Calculated properties

## CsThS2F (P21/m), (100) surface plane, 7.9 Å film
SCAN results
EA: 2.0 eV

## K2AgVCl6 (potassium silver vanadium chloride) (P-3m1), neutral Cl vacancy, 30-atom cell
DFT (r2SCAN) results
remark: doubtful: the cells may be in different spin or electronic states, so their differences needn't come from the stated change
electronic density of states near the Fermi level (within about 0.4 eV): 0.177 states/eV per atom
degree of spin polarisation around EF: 100 %
maximum spin magnetic moment on a single atom: 2.189 Bohr magnetons

## Sc6Sb5Se (C2/m)
MS0 results
electronic density of states near the Fermi level (within about 0.4 eV): 0.254 states/eV per atom

## intermetallic V7Ir (I4/mmm), Ti substituting for vanadium (site 2 of 3), 1 in 28
DFT (r2SCAN) results
unit-cell parameter a: 4.217 Å
c-axis lattice parameter: 11.96 Å
average distance from the dopant site to its 8 nearest neighbors: 2.612 Å
atomic volume change ΔΩ/Ω0: 0.752 %